Q: What does r2SCAN meta-GGA give for an O atom (bonded to 1 In and 2 Zn; 2.75 Å from the defect) at interstitial H (charge +1; as a hydroxyl; nearest metals Zn at 2.3 Å, Zn at 2.3 Å, Zn at 2.6 Å, In at 2.6 Å and In at 2.8 Å) in amorphous ternary oxide containing indium and zinc in a mole ratio of 1 to 1 (remark: such values missed their lab check; a learned potential made the glass)?
A: The C_Q (e²qQ/h) of ¹⁷O is -2.78 MHz and the quadrupolar asymmetry parameter ηQ is 0.58.

Task: estimate the HISS result for oxygen vacancy near the interface of (0001)-oriented GaN with HfO2 (4.8 Å into the amorphous HfO2 from interface 1, the Ga face, (0001), of GaN against HfO2, total charge +1, reaction: H in the O vacancy → the vacancy + H on a nearby anion) (remark: one path at one site in one model; a higher saddle may be missing; not checked against measurements).
Answer: barrier for the forward reaction 2.67 eV and backward barrier 0.50 eV

Task: estimate the HSE06 on r2SCAN geometries result for an O atom (bonded to 2 In and 1 Ga; 2.71 Å from the defect) at an O vacancy with one H 3.6 Å away (charge -1; as H on metal; the missing O was bonded to 2 In and 1 Zn; the metals nearest to the vacant site are Zn at 1.4 Å, Ga at 1.5 Å, In at 2.4 Å, Zn at 2.9 Å and Zn at 3.5 Å) in amorphous InGaZnO4 generated with a cooling rate of 3 K/ps (remark: such values missed their lab check; a learned potential made the glass; metals trap two of the electrons, and in HSE06 such forms are almost never as stable as charge +1).
Answer: C_Q (e²qQ/h) of ¹⁷O 6.11 MHz

Q: What does PBEsol ΔSCF on r2SCAN+rVV10 geometries give for a surface O atom (bonded to 2 Ti, and to Si of the adsorbate; 0.1 Å above the adsorbate-free surface's top heavy atom) beside reacted SiMe3Cl (split into C3H9Si (on O) and Cl (on Ti)) on bare r-TiO2(110) (rutile phase) (surface coverage 0.87 nm⁻²) (remark: its lab check passed, but had no case like this; other products may be lower)?
A: The EB(O 1s) (adsorbate-free surface E_vac = 0, calibrated to one experimental line) is 536.45 eV and the O 1s binding energy shift relative to the substrate peak is 0.34 eV.

Q: What does r2SCAN+rVV10 give for adsorption of CHF3 on Ta-terminated θ-TaN(0001) (bare) (molecular adsorption, coverage 1.12 nm⁻²) (remark: the surface is metastable, as it has a lower form)?
A: The substrate deformation energy E_def,sub is 0.03 eV, the adsorbate strain energy (distortion/interaction analysis) is 0.05 eV, the interaction energy of the strained adsorbate and surface in the distortion/interaction analysis is -0.33 eV, the ΔEc,nl on adsorption (nonlocal dispersion term) is -0.19 eV, the ZPE change on adsorption is 0.01 eV and the top harmonic vibrational wavenumber of the adsorbate is 3077 1/cm.

Task: estimate the CCSD(T)//ωB97X-D3(BJ) result for the gas-phase ion-pair formation e⁻ + AsPhCl2 → AsCl2⁻ + Ph⁺ + e⁻ (remark: not checked against measurements; a ground state's spin is unsure).
Answer: thermodynamic threshold energy at 0 K 9.59 eV

Task: estimate the PBEsol on r2SCAN+rVV10 geometries result for a polar o-phase (Pca21) Hf0.5Zr0.5O2 (001) film with 6 layers of metal ions and vacuum on both sides (polar axis ∥ c, alternating Hf/Zr planes, 2 H2O added per face per 26 Å², +/− faces from as-cut P) (remark: not checked against measurements; the film left that phase as it relaxed, and what it became depends on the search).
Answer: surface excess energy per unit area relative to the parent crystal and gaseous H2O at 0 K, averaged over both sides -0.246 J m⁻² and total energy referenced to the bulk monoclinic (P21/c) crystal and isolated H2O molecules at T = 0 K -11.9 meV per cation

Task: estimate the rev-vdW-DF2 result for CHCNH on the Al/Cu-terminated η2-CuAl(001) surface, with a the longest and b the shortest cell axis.
Answer: nearest surface Al distance from adsorbate C 2.07 Å, nearest surface Al distance from adsorbate N 2.00 Å, carbon–hydrogen bond length in the adsorbate 1.09 Å, intra-adsorbate C–C bond length 1.28 Å, carbon–nitrogen bond length in the adsorbate 1.27 Å and nitrogen–hydrogen bond length in the adsorbate 1.03 Å

Task: estimate the G0W0@ωB97X-D3(BJ)//ωB97X-D3(BJ) result for gaseous Si(NMe2)(OH) (name: (dimethylamido)(hydroxo)silicon).
Answer: binding energy of occupied level 1 counted down from the HOMO, degenerate levels counted once 8.9 eV, binding energy of occupied level 2 counted down from the HOMO, degenerate levels counted once 9.2 eV, binding energy of occupied level 3 counted down from the HOMO, degenerate levels counted once 12.6 eV, binding energy of occupied level 4 counted down from the HOMO, degenerate levels counted once 12.8 eV, binding energy of occupied level 5 counted down from the HOMO, degenerate levels counted once 13.4 eV and binding energy of occupied level 6 counted down from the HOMO, degenerate levels counted once 14.1 eV

Q: What does HSE06 hybrid DFT give for interstitial O near SiO2 on Si-strained Si0.75Ge0.25(001) (a-SiO2, 3.7 Å from interface 2, bonding 1 O + 1 Si (charge 0) / 2 Si (charge -2)) (remark: one site in one model; the defect moves or rebonds away from this site)?
A: The M_tot (spin) for charge state -2 is 0.00 μ_B, the shortest bond length of the O atom, to Si, charge state -2 is 1.683 Å and the intrinsic atomic orbital charge, O atom, q = -2 is -0.94 e.

Q: What does r2SCAN+rVV10 give for SiH(NMe2)3 adsorbed on GaN(0001), with OH on three in four of the top Ga atoms and H2O on the rest (molecular adsorption, coverage 0.95 nm⁻²) (remark: the slab has an unscreened polarization field; the surface is metastable, as it has a lower form)?
A: The adsorbate net charge from Bader analysis is 0.04 e and the ΔE_vac on adsorption is -0.48 eV.

Task: estimate the transition-state theory on HSE06-D3(BJ)//r2SCAN+rVV10 result for the reaction O-H* + AlBr3 → O-AlBr2* + HBr (first ligand exchange) on α-cristobalite SiO2(101) with a single-silanol density of 4.9 nm⁻² (1.63 nm² supercell) (remark: r2SCAN+rVV10 missed its lab check on barriers; a lower path may exist).
Answer: log10 surface reaction rate constant (s⁻¹, from the adsorbed state, 100 °C) 3.4, log10 surface reaction rate constant (s⁻¹, from the adsorbed state, 200 °C) 5.2, log10 surface reaction rate constant (s⁻¹, from the adsorbed state, 300 °C) 6.4 and log10 surface reaction rate constant (s⁻¹, from the adsorbed state, 400 °C) 7.2

Q: What does PBEsol ΔSCF on r2SCAN+rVV10 geometries give for a Co atom (in C11H10Co2O5; bonded to 5 C, and to 2 Co of the surface) of the adsorbed product of the step CCTBA → CO* + C11H10Co2O5* (CCTBA dissociates at its Co-C bond) on clean Co(0001) (surface coverage 1.19 nm⁻²) (remark: its lab check passed, but had no case like this; the product may have lower forms; less sure for a transition metal in a compound)?
A: The Co 2p3/2 binding energy shift relative to the substrate peak is 0.78 eV.

Task: estimate the harmonic transition-state theory on r2SCAN+rVV10//rev-vdW-DF2 result for the reaction Mo(CH2CHCH2)Cp(CO)2* → Mo(CH2CCH2)Cp(CO)2* + H* on Mo(321) precovered with 10.8 O per nm² (surface cell area 1.67 nm²) (remark: the same calculation in rev-vdW-DF2 missed its lab check on clean surfaces' barriers; an adsorbed state may be short-lived; it may split as it lands; may be too fast, as any rise to the separated fragments isn't counted).
Answer: log10 of the forward rate coefficient in s⁻¹ at 200 °C 0.2, log10 of the forward rate coefficient in s⁻¹ at 300 °C 2.3 and log10 of the forward rate coefficient in s⁻¹ at 400 °C 3.9

Q: What does PBE0-D3(BJ)//ωB97X-D3(BJ) give for the gas-phase conversion of Al(C2H5)(OH)2 to Al(OH)3 via protonolysis by H2O with release of C2H6?
A: The molar reaction enthalpy ΔrH at T = 298 K is -133.5 kJ mol⁻¹.

Q: What does r2SCAN+rVV10//rev-vdW-DF2 give for the reaction 67/5 CuAl(s) + Cu(P(CH3)3)Cp(g) → 8/5 Cu9Al4(s) + 3/2 Al4C3(s) + AlP(s) + 7/2 CH4(g) (remark: this method missed its lab check, putting depositions too far uphill)?
A: The ΔE_rxn (electronic) is -5.78 eV, the Gibbs free energy of reaction at 200 °C and 1 bar partial pressure of each gas is -7.17 eV, the Gibbs free energy of reaction at 300 °C and 1 bar partial pressure of each gas is -7.40 eV and the Gibbs free energy of reaction at 400 °C and 1 bar partial pressure of each gas is -7.63 eV.